Crystal, System, Theory, Remark, Number of contacts per unit area between film Zr and electrode Ir atoms [per nm²], Shortest contact distance between film Zr and electrode Ir atoms [Å], Interatomic distance averaged over Zr(film)···Ir(electrode) contacts [Å], Number of contacts per unit area between film Hf and electrode Ir atoms [per nm²], Shortest contact distance between film Hf and electrode Ir atoms [Å], Interatomic distance averaged over Hf(film)···Ir(electrode) contacts [Å]
Pca2_1 Hf0.5Zr0.5O2(111) ferroelectric capacitor with Ir(111) electrodes under short-circuit boundary conditions, "6 cation planes thick, ordered alloy, fcc Ir strained to fit the film, abrupt single-domain model, polarization counted from cubic fluorite, with 1/2 F added for each outermost cation at its top interface, polarized toward the top interface, at the interface that the polarization points toward", r2SCAN+rVV10, not checked against measurements; the film reconstructed here, 15.5, 2.93, 3.44, 11.0, 3.15, 3.45